Compound; System; Method; Remark; Result; measured
monolayer MoSi2N4 stacked on monolayer HfNCl; -; r2SCAN+rVV10; -; "E_bind 17.48 meV/Å^2; interlayer distance 3.251 angstrom; interface dipole (ID) 0.057 eV"; -
amorphous Al0.6Sc0.4O0.91N0.39 on monolayer WSe2; -; dielectric-dependent PBE0; "a learned potential made the glass; this method failed its lab check"; computed electronic band gap of the insulating layer 4.842 eV; -
Nb3Pt/4H-SiC(000-1) Schottky junction; -; r2SCAN meta-GGA; -; interfacial energy σ 1.58 J/m^2; -
film of TaN(10-11) (P-62m) on HoTl(100) (Pm-3m); -; r2SCAN+rVV10; -; "interface separation energy 3.30 J/m^2; minimum interfacial distance 2.34 angstrom; CPD 0.58 eV"; -
InP(111)A (F-43m)/GaAs(111)B (F-43m), lattice match 3; -; HSE06 hybrid DFT; not checked against measurements; "VBO (InP − GaAs) -0.25 eV; CBO (InP − GaAs) -0.20 eV"; the interface of InP with GaAs: conduction band offset 0.43 eV (in size)
aluminum contact on silicon, Al(001) on Si(001), with interstitial fluorine at the interface; 1.69×10¹⁴ cm⁻²; r2SCAN meta-GGA; "another sort of site lies lower; a lone dopant may differ; an idealized interface; this method failed its lab check"; "barrier height for electrons (ΦB,n) 0.63 eV; ΦBp 0.15 eV"; -
monolayer MoSeS stacked on monolayer ZrSe2; -; r2SCAN+rVV10; -; "E_bind 15.64 meV/Å^2; interlayer distance 3.361 angstrom; interface dipole (ID) -0.018 eV"; -
CaSi/GaAs(110) Schottky junction; -; r2SCAN meta-GGA; -; interfacial energy σ -0.65 J/m^2; -
largely disordered Sc3Ir/Al2O3 interface, interfacial oxygen 4.5 nm⁻²; -; r2SCAN meta-GGA; "a learned potential made the glass; this method failed its lab check"; effective work function of the metal on the dielectric 3.323 eV; -
film of CsICl2(11-20) (R-3m) on SiO2(100) (P4_12_12); -; r2SCAN+rVV10; -; minimum interfacial distance 1.99 angstrom; -
MgWO4(010) with a Cr(110) overlayer; -; r2SCAN+rVV10; -; interfacial distance 1.50 angstrom; -
Immm CsO(010) on P-3m1 HfS2(0001); -; r2SCAN+rVV10; -; "interface separation energy 0.47 J/m^2; minimum interfacial distance 3.03 angstrom; dipole-induced potential shift at the interface -2.58 eV"; -